Simulation summary

Calculations on the neutral point defect V_Ca in Ca1 I1 Te1 Tl1 in R3m (28-atom cell) with LDA (remark: doubtful: the moment doesn't fit the electron count, so bands are partly filled on this k-mesh) yield a calculated max. energy gap near E_F of 1.914 eV and a calculated HOMO-LUMO gap of 0.000 eV.
Calculations on As1 In7 P6 in Imm2 with HSE06 yield a calculated max. energy gap near E_F of 1.174 eV and a calculated HOMO-LUMO gap of 1.174 eV.
With r2SCAN+rVV10, we obtain for a neutral Pb vacancy in CsPb2F5 in I4/mmm (32-atom cell) a calculated max. energy gap near E_F of 2.066 eV and a calculated HOMO-LUMO gap of 2.066 eV.
Calculations on a neutral W-on-Se antisite (site 1 of 3) in WMo3Se6Te2 in Imm2 (24-atom cell) with PBE0 (remark: doubtful: the run may have ended in a false, metastable or unconverged electronic or spin state) yield a calculated max. energy gap near E_F of 0.246 eV and a calculated HOMO-LUMO gap of 0.000 eV.